MoCl<sub>5</sub>* + H* → MoCl<sub>4</sub>* + HCl* on Mo(110) (10.7 H/nm² precoverage), A = 1.12 nm² | harmonic transition-state theory on optB88-vdW//rev-vdW-DF2 (remark: the same calculation in rev-vdW-DF2 missed its lab check on clean surfaces' barriers; the layer rearranges into a higher form than its reference, and a lower one may exist; an adsorbed state may be short-lived; it may split as it lands; a ligand has nearly left the adsorbed molecule; only an estimate, as no saddle converged; may be too fast, as any rise to the separated fragments isn't counted) | log10 of the forward rate constant in site⁻¹ s⁻¹ at 200 °C and unit coverages -5.0 | log10 of the forward rate constant in site⁻¹ s⁻¹ at 300 °C and unit coverages -1.8 | log10 of the forward rate constant in site⁻¹ s⁻¹ at 400 °C and unit coverages 0.4
reaction Ru(C2H5)Cp(CO)* → Ru(C2H5)(Cp)* + CO* on Ru(10-15) | harmonic transition-state theory on r²SCAN+rVV10//rev-vdW-DF2 (remark: the same calculation in rev-vdW-DF2 missed its lab check on barriers; the barrier may be far too high, as the path may not begin at the reactant's lowest pose) | decadic logarithm of the forward rate coefficient in s⁻¹ at 200 °C 6.8 | decadic logarithm of the forward rate coefficient in s⁻¹ at 300 °C 7.9 | decadic logarithm of the forward rate coefficient in s⁻¹ at 400 °C 8.7 | log10 of the reverse rate coefficient in s⁻¹ per surface site at 300 °C, for unit coverages of the reacting species 5.9
ring-opening reaction of cyclo[C(CHC)CHCHCHCH]* to adsorbed CHCHCHCHCCHC over Rh(111) | harmonic transition-state theory on RPBE//rev-vdW-DF2 | decadic logarithm of the forward rate coefficient in s⁻¹ at 200 °C 0.7 | decadic logarithm of the forward rate coefficient in s⁻¹ at 300 °C 2.9 | decadic logarithm of the forward rate coefficient in s⁻¹ at 400 °C 4.4 | log10 of the reverse rate constant in s⁻¹ at 300 °C 5.7